Calculations on a surface Zn atom (bonded to 3 O, and to Cl of the adsorbate; 1.6 Å below the adsorbate-free surface's top heavy atom) beside intact adsorbed ZnCl2 on clean a-InGaZnO₄ slab (0.86 nm⁻² coverage) with r2SCAN+rVV10 (remark: one small patch, and a learned potential made the glass) yield a length of the shortest zinc–oxygen bond of 1.92 angstrom, a largest bond length d(Zn–O) of 2.01 angstrom and a d(Zn–Cl_ads) of 2.33 angstrom.

Calculations on a surface Zn atom (bonded to 3 O, and to N of the adsorbate; 1.2 Å below the adsorbate-free surface's top heavy atom) beside the adsorbed product of the step O-H* + Sn(NMe2)4 → O-Sn(NMe2)3* + HNMe2 on hydroxyl-covered wurtzite-type ZnO(0001) bearing 5.6 bridge-bonded OH groups per square nanometer (0.92 nm⁻² coverage) with r2SCAN+rVV10 (remark: the slab has an unscreened polarization field; the product may have lower forms) yield a length of the shortest zinc–oxygen bond of 1.97 angstrom, a largest bond length d(Zn–O) of 2.03 angstrom and a d(Zn–N_ads) of 2.02 angstrom.